Computed values

We ran ωB97M-V//ωB97X-D3(BJ) on the loss of OH from Nb(OH)3 to give Nb(OH)2 in the gas phase (remark: not checked against measurements; a ground state's spin is unsure) and found that its dissociation energy at 0 K is 4.62 eV.
We ran CCSD(T)//ωB97X-D3(BJ) on the unimolecular decomposition of BeBr2(g) to BeBr(g) and Br(g) (remark: not checked against measurements) and found that its dissociation energy at 0 K is 4.83 eV.
When the loss of N2 from W(CO)4(N2) to give W(CO)4 in the gas phase is calculated with r2SCAN-D4//ωB97X-D3(BJ) (remark: not checked against measurements), the dissociation energy at 0 K is 1.18 eV.
We ran PBE0-D3(BJ)//ωB97X-D3(BJ) on the gas-phase dissociation AlMe(OH2) → AlMe + H2O (remark: not checked against measurements) and found that its dissociation energy at 0 K is 0.31 eV.
We ran CCSD(T)//ωB97X-D3(BJ) on the unimolecular decomposition of SnF3(OH)(g) to SnF2(OH)(g) and F(g) (remark: not checked against measurements) and found that its dissociation energy at 0 K is 4.76 eV.
We ran B2GP-PLYP-D3(BJ)//ωB97X-D3(BJ) on the gas-phase dissociation TaF5(NMe3) → TaF4(NMe3) + F (remark: not checked against measurements) and found that its dissociation energy at 0 K is 6.30 eV.
We ran B2GP-PLYP-D3(BJ)//ωB97X-D3(BJ) on the gas-phase dissociation Ru(chd)(CO)2 → Ru(chd)(CO) + CO (chd: 1,3-cyclohexadiene) (remark: not checked against measurements) and found that its dissociation energy at 0 K is 2.03 eV.
We ran B2GP-PLYP-D3(BJ)//ωB97X-D3(BJ) on the unimolecular decomposition of CH2Cl(g) to CH2(g) and Cl(g) (remark: not checked against measurements) and found that its dissociation energy at 0 K is 3.98 eV.
When the gas-phase dissociation tBuSH → tBu + SH (parent molecule: tert-butanethiol) is calculated with B2GP-PLYP-D3(BJ)//ωB97X-D3(BJ) (remark: not checked against measurements), the dissociation energy at 0 K is 2.96 eV.
When the gas-phase dissociation PtCl4 → PtCl3 + Cl is calculated with r2SCAN-D4//ωB97X-D3(BJ) (remark: not checked against measurements), the dissociation energy at 0 K is 2.25 eV.
When the gas-phase dissociation TeO2Br2 → TeOBr2 + O is calculated with B2GP-PLYP-D3(BJ)//ωB97X-D3(BJ) (remark: not checked against measurements), the dissociation energy at 0 K is 1.99 eV.
When the unimolecular decomposition of RuCl3Br(g) to RuCl3(g) and Br(g) is calculated with B2GP-PLYP-D3(BJ)//ωB97X-D3(BJ) (remark: not checked against measurements; a ground state's spin is unsure), the dissociation energy at 0 K is 2.23 eV.
We ran B2GP-PLYP-D3(BJ)//ωB97X-D3(BJ) on the unimolecular decomposition of TiCl4(PH3)(g) to TiCl3(PH3)(g) and Cl(g) (remark: not checked against measurements) and found that its dissociation energy at 0 K is 3.48 eV.
When the reaction As(CF3)(g) → As(g) + CF3(g) is calculated with PBE0-D3(BJ)//ωB97X-D3(BJ) (remark: not checked against measurements), the dissociation energy at 0 K is 2.29 eV.
We ran r2SCAN-D4//ωB97X-D3(BJ) on the unimolecular decomposition of ReBr3(g) to ReBr2(g) and Br(g) (remark: not checked against measurements) and found that its dissociation energy at 0 K is 2.95 eV.
We ran ωB97M-V//ωB97X-D3(BJ) on the gas-phase dissociation C6H5I → C6H4I (SMILES Ic1[c]cccc1) + H (parent molecule: iodobenzene) (remark: not checked against measurements) and found that its dissociation energy at 0 K is 4.85 eV.
When the gas-phase dissociation GeMeI3 → GeMeI2 + I is calculated with r2SCAN-D4//ωB97X-D3(BJ) (remark: not checked against measurements), the dissociation energy at 0 K is 2.51 eV.
When the gas-phase dissociation ZnEtBr → ZnEt + Br is calculated with ωB97M-V//ωB97X-D3(BJ) (remark: not checked against measurements), the dissociation energy at 0 K is 4.03 eV.
When the gas-phase dissociation WO2H(OiPr) → WO2(OiPr) + H is calculated with ωB97M-V//ωB97X-D3(BJ) (remark: not checked against measurements), the dissociation energy at 0 K is 3.45 eV.
When the gas-phase dissociation InPhCl2 → InCl2 + Ph is calculated with PBE0-D3(BJ)//ωB97X-D3(BJ) (remark: not checked against measurements), the dissociation energy at 0 K is 2.97 eV.
We ran r2SCAN-D4//ωB97X-D3(BJ) on the unimolecular decomposition of Si(GeH3)Cl3(g) to Si(GeH3)Cl2(g) and Cl(g) (remark: not checked against measurements) and found that its dissociation energy at 0 K is 4.48 eV.
We ran B2GP-PLYP-D3(BJ)//ωB97X-D3(BJ) on the gas-phase dissociation Si(NEtMe)(OMe)3 → Si(NEtMe)(OMe)2 + OCH3 (remark: not checked against measurements) and found that its dissociation energy at 0 K is 5.25 eV.
When the gas-phase dissociation HfCl2I → HfCl2 + I is calculated with r2SCAN-D4//ωB97X-D3(BJ) (remark: not checked against measurements; includes a large, rough spin-orbit shift), the dissociation energy at 0 K is 3.88 eV.
When the gas-phase dissociation SiH(NMe2)2 → Si(NMe2)2 + H is calculated with B2GP-PLYP-D3(BJ)//ωB97X-D3(BJ) (remark: not checked against measurements), the dissociation energy at 0 K is 1.83 eV.
We ran ωB97M-V//ωB97X-D3(BJ) on the gas-phase dissociation Mo(cod)(CO)3 → Mo(cod)(CO)2 + CO (cod: 1,5-cyclooctadiene) (remark: not checked against measurements) and found that its dissociation energy at 0 K is 1.82 eV.
When the gas-phase dissociation AlCl(NMe2)2 → AlCl(NMe2) + NMe2 is calculated with ωB97M-V//ωB97X-D3(BJ) (remark: not checked against measurements), the dissociation energy at 0 K is 3.98 eV.
We ran ωB97M-V//ωB97X-D3(BJ) on the gas-phase dissociation MoOS → MoO + S (remark: not checked against measurements) and found that its dissociation energy at 0 K is 4.64 eV.
We ran r2SCAN-D4//ωB97X-D3(BJ) on the gas-phase dissociation SbMe2(iPr) → SbMe2 + iPr (remark: not checked against measurements) and found that its dissociation energy at 0 K is 1.98 eV.
We ran r2SCAN-D4//ωB97X-D3(BJ) on the unimolecular decomposition of TaF4(NH2)(g) to TaF3(NH2)(g) and F(g) (remark: not checked against measurements) and found that its dissociation energy at 0 K is 6.33 eV.
When the gas-phase dissociation Cu(acac)(SMe2) → Cu(SMe2) + acac (acac: acetylacetonato) is calculated with r2SCAN-D4//ωB97X-D3(BJ) (remark: not checked against measurements), the dissociation energy at 0 K is 4.25 eV.
We ran ωB97M-V//ωB97X-D3(BJ) on the gas-phase dissociation RhCp(CO)(py) → RhCp(py) + CO (py: pyridine) (remark: not checked against measurements) and found that its dissociation energy at 0 K is 1.25 eV.
When the loss of C2H4 from ZnCl2(C2H4) to give ZnCl2 in the gas phase is calculated with CCSD(T)//ωB97X-D3(BJ) (remark: not checked against measurements), the dissociation energy at 0 K is 0.36 eV.